- YAg2Zn2 (I4/mmm): r2SCAN (remark: without LO-TO splitting) top zone-centre optical mode 230 cm^-1
- CdMg3S4 (Pmm2): SG4 (remark: without LO-TO splitting) top zone-centre optical mode 355 cm^-1